YPb2BiO6 (space group C2/m) was studied in SevenNet-0 (machine-learned potential), where its E_f equals -1.7 eV atom⁻¹. Within DFT-PBEsol, ordered W0.8Mo0.2 (space group Fmmm) (+2.4% axial strain in the [010] direction) (remark: without LO-TO splitting) is found to have a highest Γ-point phonon frequency of 238 cm⁻¹. Al3BN2As2 (space group P3m1) (using the Al3BN2P2 cell parameters) was studied in MACE-MPA-0 (machine-learned potential), where its lowest ω_opt(Γ) (< 0 if imaginary) equals 69.08 cm⁻¹. YPt2Cu (space group I4/mmm) was studied in DFT (LDA), where its N(E) within ~0.2 eV of EF equals 0.315 states/eV per atom and its Fermi velocity averaged over the Fermi surface equals 6.590 10⁵ m/s. Within DFT-r2SCAN, LuTeCl (space group P4/nmm) is found to have a hole effective mass (harmonic mean over directions) of 0.353 m0, a modulus of rigidity (Hill average) of 32.67 GPa, a Young's modulus (Voigt–Reuss–Hill average) of 84.83 GPa, a c11 of 99.95 GPa and a c12 of 64.92 GPa. MgGeN2 (space group R-3m) (-1% axial strain in the [11-20] direction) was studied in PBEsol+D3, where its average volume per atom equals 9 Å^3/atom. Within DFT-r2SCAN, HfThBr8 (space group I-4m2) is found to have an electron effective mass of 1.48 m0. RbNaZn2P2 (space group P-3m1) was studied in SevenNet-0 (machine-learned potential), where its lowest ω_opt(Γ) (< 0 if imaginary) equals 50.44 cm⁻¹. Hf4ZrS5Se5 (space group P3m1) was studied in r2SCAN+D3(BJ), where its electron effective mass equals 0.69 m0. Within DFT-HSE06, HgCN2 (space group P21/c) (+3% biaxial strain in (010), no Poisson relaxation) is found to have a calculated VBM–CBM gap of 3.2 eV. Within PBEsol+DMFT, MoSTe (space group R3m) ((0001) biaxial strain, ε = -1%) is found to have a largest lasting magnetic moment of any d shell in the paramagnetic regime of 0.075 μB and a highest instantaneous on-site magnetic moment of the d electrons of 1.760 μB. Within DFT (LDA), SrPb4S5 (space group Immm) (remark: doubtful) is found to have an electron effective mass of 0.24 m0.